single Y atom on freestanding monolayer h-BN with a divacancy / RPBE on r²SCAN+rVV10 geometries (remark: not checked against measurements; leaving the opening costs more) / barrier to pass through the sheet from where it lands: 2.19 eV
one Li atom on free-standing graphene with a four-atom hole (one C and its three neighbours) whose 6 rim atoms each carry one H / HSE06+rVV10 on r²SCAN+rVV10 geometries (remark: not checked against measurements) / barrier to pass through the sheet from where it lands: 0.73 eV
one Cu atom on free-standing monolayer h-BN with a six-atom hole (one ring) whose 6 rim atoms each carry one H / RPBE on r²SCAN+rVV10 geometries (remark: not checked against measurements) / barrier to pass through the sheet from where it lands: 0.57 eV
one Ta atom on free-standing monolayer GaS with one S vacancy in the upper face / RPBE on r²SCAN+rVV10 geometries (remark: not checked against measurements; the top is a crossing of two electronic states; a trap on the path costs more to leave; from below, a trap on the path costs more to leave; assumes that the spin changes freely) / barrier to pass through the sheet from where it lands (from above): 2.29 eV